Sn2HfGeN4 (Cm), +3% axial strain in the [010] direction by DFT (r2SCAN) -> cell parameter a 9.376 Å, b-axis length 6.025 Å, unit cell dimension c 5.251 Å, density 7.203 g/cc, nearest-neighbor distance averaged over all atoms 1.979 Å, shortest Ge–neighbor distance in the first coordination shell 1.828 Å
ordered Zr0.5Ti1.5N (Amm2) by vdW-DF -> theoretical bandgap 0.00 eV